First-principles data

When a C atom (bonded to 3 H and Si; one of 3 alike) of intact adsorbed SiMe3(NMe2) on fluorinated wurtzite ZnO(101̄0) (F coverage 11.9 nm⁻²) (coverage 0.75 per nm²) is calculated with HSE06 ΔSCF on r2SCAN+rVV10 geometries (remark: not checked against measurements; the surface is metastable, as it has a lower form; a bond of the surface opens), the C 1s core-electron binding energy (CEBE) relative to that of C with 3 H and one Si as bonded neighbours in the free Me3SiNMe2 molecule is 1.12 eV.

When Ce on Al's site in CuAu-ordered GaAlAs2 (P-4m2) (an ordered alloy) is calculated with r2SCAN meta-GGA, the no. of unpaired e⁻ (charge +1) is 0.0, the no. of unpaired e⁻ (charge 0) is 1 and the m_loc(Ce), q = 0, PAW-sphere projection is 0.96 μB.

When a Ga atom (bonded to 4 O; 3.36 Å from the defect) at interstitial H (charge +1; as a hydroxyl; nearest metals In at 2.8 Å, Zn at 2.8 Å, In at 2.9 Å, Ga at 3.4 Å and In at 3.7 Å) in amorphous In-Ga-Zn oxide (In:Ga:Zn = 10:1:1) is calculated with r2SCAN meta-GGA (remark: such values missed their lab check; a learned potential made the glass; includes a lasting rearrangement of the glass), the C_Q (e²qQ/h) of ⁷¹Ga is 26.0 MHz and the EFG asymmetry parameter η is 0.37.

We ran r2SCAN+rVV10 on a top Zr atom (originally bonded to 6 F) carrying 3 OCH3 (the surface has 3 F fewer) on (1̄11) surface of β-ZrF₄ (1.80 nm² cell) (remark: a state may be metastable) and found that its q_Bader(Zr) is 2.78 e, its summed ligand Bader charge is -1.78 e, its outward displacement of the Zr atom is 0.01 angstrom, its shortest Zr–surface bond length is 2.04 angstrom and its number of bonds still linking the Zr atom to the surface is 3.